DFT results

* TaWMo2S8 (Pmm2, orthorhombic): PBE+D3(BJ) electronic density of states near the Fermi level (within about 0.4 eV) 0.217 states/eV per atom
* MoCoNiSi3 (R3m, rhombohedral), +0.8% (0001) biaxial strain: PBEsol atomic volume 13.5 Å3/atom
* Lu2RhCoC2 (Pmmm, orthorhombic), -0.75% (100) biaxial strain: PET-OMat-S (machine-learned potential) energy difference ΔE with respect to the unstrained lattice 1.820 meV/atom, average of the two in-plane principal stresses (tension taken as positive) -2.689 GPa
* lithium hexafluorobismuthate (R-3, rhombohedral): AM05 formation energy -2.20 eV atom⁻¹